Calculated properties

WLiOF2 [P1, triclinic] by r2SCAN+rVV10 → volume per atom 10.8 Å³/atom
RhY3Te4 [Cc, monoclinic] by r2SCAN+rVV10 → K0 70 GPa